Calculations on interstitial N at the Σ3 (111)[1-10] symmetric tilt grain boundary in fluorite NiSi2 (one impurity atom per 0.88 nm²) with DFT-PBEsol (remark: not checked against measurements) yield an energy of the solute at its most stable segregation site minus that at an interstitial site in bulk NiSi₂ of -0.76 eV.